[MACE-MPA-0 (machine-learned potential)] Ba2CaNb3O9 (space group Cmmm, No. 65) (remark: without LO-TO splitting): top optical phonon = 573 cm-1
[GGA-PBE] TiNbC (space group P3m1, No. 156), -1.5% isotropic strain within the (0001) plane: volume = 13.3 Å³/atom
[GGA-PBE] GdHgTl (space group P6_3/mmc, No. 194) (remark: doubtful): density of states within about 0.2 eV of the Fermi level = 1.136 states/eV per atom, spin polarisation near the Fermi level = -39.22 %
[HSE06 hybrid DFT] ScN (space group Fm-3m, No. 225), keeping the InN lattice: calculated smallest direct gap = 2.220 eV; vs lab value: unstrained ScN (rock-salt, Fm-3m): smallest direct gap = 2.1 eV
[mBJ] Zn4HfSiO8 (space group I-4, No. 82) (remark: doubtful): hole mass (harmonic mean over directions) = 3.211 m_e
[RPBE] ZrTi3NbN5 (space group I4mm, No. 107): density of states within about 0.2 eV of the Fermi level = 0.408 states/eV per atom
[r2SCAN meta-GGA] 2H-CuAlO2 (space group P63/mmc), -2.4% biaxial strain in the (0001) plane: energy relative to the unstrained cell = 14.12 meV/atom, mean in-plane stress, positive in tension = -10.00 GPa
[r2SCAN meta-GGA] BiScAl2O6 (space group R3): calculated band gap = 3.43 eV
[GGA-PBEsol] CsBa (space group C2/m, No. 12), uniaxial strain ε = -1% along [010]: lattice constant a = 9.467 Å, lattice constant b = 28.08 Å, lattice constant c = 4.594 Å, density = 2.939 g/cm³, mean distance to the nearest neighbour = 4.480 Å, shortest distance from Cs to its first shell of neighbours = 4.406 Å
[GGA-PBE] alpha-Li3N (remark: doubtful): lowest optical phonon at the zone centre (negative if imaginary) = -85.35 cm⁻¹, mean electronic relative permittivity = 5.924, long-wavelength refractive index (mean over directions) = 2.434; vs lab value: refractive index = 2.12 (at 589 nm, only one index listed)
[vdW-DF2] ordered GaSe0.5S0.5 (space group P-6m2, No. 187), uniaxial strain ε = -1.6% along [1-100]: calculated band gap = 1.08 eV
[GGA-PBEsol] ordered Ta0.2Nb0.8N (space group Amm2, No. 38), -0.8% isotropic strain within the (001) plane: volume = 10.5 Å³/atom
[GGA-PBEsol] BaCuZrO4 (space group I4mm), at 2 GPa: volume = 13.1 Å³/atom
[PBE0@PBE] CsAlSeTe (space group Fmmm, No. 69), uniaxial strain ε = -1.5% along [010]: calculated smallest direct gap = 3.659 eV
[optB88-vdW] Ba3HfSn2O9 (space group P4/mmm, No. 123), -2% isotropic strain within the (001) plane: calculated smallest direct gap = 1.583 eV
[PBE+D3(BJ)] Zr3STe5 (space group P3m1, No. 156), -2% isotropic strain within the (0001) plane: lattice constant a = 3.758 Å, lattice constant c = 19.55 Å, density = 6.554 g/cm³, mean distance to the nearest neighbour = 2.803 Å, shortest distance from S to its first shell of neighbours = 2.547 Å, longest distance from S to its first shell of neighbours = 2.547 Å
[GGA-PBEsol] CoPdNi2Si8 (space group Cm, No. 8), -0.8% isotropic strain within the (001) plane: volume = 13.4 Å³/atom
[r²SCAN+D3(BJ)] ordered Sn0.5Ge0.5SSe (space group Pm, No. 6): volume = 23.0 Å³/atom
[SevenNet-0 (machine-learned potential)] TaRhCo2 (space group P4/mmm, No. 123): shear modulus (Hill average) = 53.92 GPa, Young's modulus (Hill average) = 149.7 GPa, elastic constant C11 = 304.4 GPa, elastic constant C12 = 203.9 GPa, elastic constant C13 = 185.4 GPa, elastic constant C33 = 260.9 GPa
[PBEsol+D3(BJ)] ordered Mg0.5Zn0.5Se (space group P6_3mc, No. 186): lowest optical phonon at the zone centre (negative if imaginary) = 28.04 cm⁻¹
[PET-OMat-S (machine-learned potential)] Sb2SeTe2, sheet, +2.25% biaxial strain in its plane (remark: without LO-TO splitting): top optical phonon = 163 cm-1
[SevenNet-0 (machine-learned potential)] Pt8GeSi7 (space group Pm): lowest optical phonon at the zone centre (negative if imaginary) = -27.84 cm⁻¹
[DFT-LDA] Si4Ge3C (space group P-43m, No. 215), uniaxial strain ε = +3% along [111]: calculated band gap = 0.00 eV
[DFT-LDA] NbTiSi4 (space group C2/m, No. 12): density of states within about 0.4 eV of the Fermi level = 0.392 states/eV per atom